r²SCAN+rVV10 run on Ag2PbTeS2 [Imm2, #44] finished: rigidity modulus = 9 GPa, Young's modulus of elasticity = 26 GPa
DFT (r2SCAN) run on In3TeS3 [I-43m] finished: rigidity modulus = 27 GPa, Young's modulus of elasticity = 70 GPa
DFT (r2SCAN) run on RbPrO2 [R-3m, #166] finished: rigidity modulus = 42 GPa, Young's modulus of elasticity = 106 GPa
DFT-PBEsol run on In2Bi [P63/mmc] finished: rigidity modulus = 9 GPa, Young's modulus of elasticity = 25 GPa
r²SCAN+U run on Zr7WMo8O32 [I-42m, #121] finished: rigidity modulus = 145 GPa, Young's modulus of elasticity = 370 GPa
DFT (r2SCAN) run on NbO2 [P2_1/c, #14] finished: rigidity modulus = 87 GPa, Young's modulus of elasticity = 232 GPa; vs measured: NbO2 (tetragonal, I41/a): shear modulus 97.7 GPa (298 K, Hill average from single-crystal constants, ultrasonic pulse)
r²SCAN+D4 run on YTe3 [Cmcm] finished: rigidity modulus = 24 GPa, Young's modulus of elasticity = 60 GPa
DFT (r2SCAN) run on NiMn2Se4 [Fd-3m, #227] finished: rigidity modulus = 27 GPa, Young's modulus of elasticity = 72 GPa
r²SCAN+D3 run on HoTe3 [Cmcm, #63] finished: rigidity modulus = 26 GPa, Young's modulus of elasticity = 65 GPa
r²SCAN+U run on Mn24HfSi7O32F16 [Cm, #8] finished: rigidity modulus = 39 GPa, Young's modulus of elasticity = 106 GPa
DFT (r2SCAN) run on LaMg6Ge2 [P4/mmm, #123] finished: rigidity modulus = 35 GPa, Young's modulus of elasticity = 85 GPa
DFT (r2SCAN) run on In2HfO5 [Pnma, #62] finished: rigidity modulus = 64 GPa, Young's modulus of elasticity = 168 GPa
DFT-PBEsol run on ScGaO3 [C2/m, #12] finished: rigidity modulus = 65 GPa, Young's modulus of elasticity = 171 GPa
DFT (r2SCAN) run on CaPb3 [Pm-3m] finished: rigidity modulus = 19 GPa, Young's modulus of elasticity = 51 GPa
DFT (r2SCAN) run on MgCu5Ga7 [Imm2, #44] finished: rigidity modulus = 41 GPa, Young's modulus of elasticity = 108 GPa
DFT (r2SCAN) run on La2RhAu [P2_1/m, #11] finished: rigidity modulus = 18 GPa, Young's modulus of elasticity = 49 GPa
r²SCAN+rVV10 run on AgIn5Te8 [P-42m] finished: rigidity modulus = 14 GPa, Young's modulus of elasticity = 37 GPa
DFT (r2SCAN) run on Hf3Zn3N [Fd-3m, #227] finished: rigidity modulus = 95 GPa, Young's modulus of elasticity = 235 GPa
r²SCAN+rVV10 run on HgTeI [C2/m, #12] finished: rigidity modulus = 8 GPa, Young's modulus of elasticity = 20 GPa
DFT (r2SCAN) run on Mg4TeSe2S [P-4m2] finished: rigidity modulus = 17 GPa, Young's modulus of elasticity = 45 GPa
r²SCAN+rVV10 run on Hg4MnAl2Te8 [I-4m2, #119] finished: rigidity modulus = 15 GPa, Young's modulus of elasticity = 39 GPa
DFT (r2SCAN) run on Ac2SnTe [I41/amd] finished: rigidity modulus = 28 GPa, Young's modulus of elasticity = 69 GPa
DFT (r2SCAN) run on CrBe15Si16As32 [I-4, #82] finished: rigidity modulus = 54 GPa, Young's modulus of elasticity = 134 GPa
DFT-PBEsol run on LaCuSi [P6_3/mmc, #194] finished: rigidity modulus = 46 GPa, Young's modulus of elasticity = 117 GPa
DFT (r2SCAN) run on strontiofluorite (SrF2) finished: rigidity modulus = 36 GPa, Young's modulus of elasticity = 92 GPa; vs measured: shear modulus 34.5 GPa, Young's modulus 90 GPa (cubic, polycrystal, 293 K)
DFT (r2SCAN) run on Ba4LuAu7F32 [P1, #1] finished: rigidity modulus = 10 GPa, Young's modulus of elasticity = 25 GPa
r²SCAN+rVV10 run on Ta3Pd3Te14 [P2_1/m, #11] finished: rigidity modulus = 18 GPa, Young's modulus of elasticity = 46 GPa
DFT (r2SCAN) run on Sc2MgO [R-3m, #166] finished: rigidity modulus = 42 GPa, Young's modulus of elasticity = 107 GPa
DFT (r2SCAN) run on Y3SnC [Pm-3m, #221] finished: rigidity modulus = 68 GPa, Young's modulus of elasticity = 161 GPa
r²SCAN+rVV10 run on anti-ThCr2Si2-type La2BiO2 finished: rigidity modulus = 34 GPa, Young's modulus of elasticity = 87 GPa
r²SCAN+rVV10 run on NiGa3(NO2)4(NO3)16 [P1, #1] finished: rigidity modulus = 9 GPa, Young's modulus of elasticity = 22 GPa
r²SCAN+rVV10 run on C6O3N6 [P21/c] finished: rigidity modulus = 5 GPa, Young's modulus of elasticity = 12 GPa